First-principles data

At the LDA level, Ta2Te8ICl (space group C2) shows an electron effective mass of 0.49 m_e.
According to r2SCAN, BaTa2As2O11 (space group R-3m) ([1-100]–[11-20] shear strain: +1.5%) has an electron effective mass of 0.68 m_e.
At the LDA level, C6H6Se4 (space group P2_1) shows an electron effective mass of 1.97 m_e.
According to LDA, ordered ZrS0.2Se1.8 (space group P3m1) (remark: doubtful: the gap is so narrow that the bands may be inverted) has an electron effective mass of 0.45 m_e.
According to HSE06+D3, TeO2 (tellurium dioxide) (space group C2/c) ([100]–[010] shear strain: +3%) has an electron effective mass of 0.49 m_e.
According to rVV10, CH7N7O4 (space group Pc) (-1% biaxial strain parallel to (001)) (remark: doubtful) has an electron effective mass of 5.65 m_e.
At the optB88-vdW level, C30H36Br2N2O4 (space group P-1) (external pressure of 0.5 GPa) shows an electron effective mass of 3.78 m_e.
At the rev-vdW-DF2 level, ZnSiO3 (zinc metasilicate) (space group Pmma) shows an electron effective mass of 0.39 m_e.
At the SCAN level, Hf3Si5C8 (space group P3m1) (remark: doubtful: the smearing may have much effect on the result) shows an electron effective mass of 0.86 m_e.
At the PBEsol level, Pb3ZnSe3Te (space group Pm) shows an electron effective mass of 0.93 m_e.
According to r2SCAN+D3(BJ), Ca3La3As2PS3 (space group Cm) (on the lattice of Ca3Y3As2PS3) (remark: doubtful) has an electron effective mass of 0.29 m_e.
According to LDA, SnTeS4 (space group P2/m) ([100]–[010] shear strain: +4.5%) has an electron effective mass of 0.42 m_e.
According to rev-vdW-DF2, Ga4TeSe2S (space group P3m1) (remark: doubtful: the gap is so narrow that the bands may be inverted) has an electron effective mass of 0.11 m_e.
At the HSE06 level, Cs2AuBi (space group Cmcm) (-1.5% biaxial strain parallel to (100)) shows an electron effective mass of 0.22 m_e.
At the r2SCAN level, Sc4GaN5 (space group I-4m2) shows an electron effective mass of 0.98 m_e.
According to rVV10, C14H14N4O6 (space group P-1) (external pressure of 4.5 GPa) has an electron effective mass of 2.88 m_e.